r2SCAN with semicore states predicts that an In atom (bonded to 6 O at 2.07 to 2.34 Å) in amorphous InGaZnO₄ (defect-free, quenched sample 2) (remark: such values missed their lab check, which had only other elements; a learned potential made the glass) has a quadrupole coupling C_Q of ¹¹⁵In of 216 MHz.

r2SCAN meta-GGA predicts that an In atom (bonded to 5 O; 3.18 Å from the defect) at an O vacancy (charge +2; the missing O was bonded to 4 In; nearest metals In at 2.0 Å, In at 2.4 Å, In at 2.5 Å, In at 2.7 Å and In at 3.2 Å) in amorphous In2O3 (remark: such values missed their lab check, which had only other elements; a learned potential made the glass; includes a lasting rearrangement of the glass) has a quadrupole coupling C_Q of ¹¹⁵In of 163 MHz and a field-gradient asymmetry η of 0.64.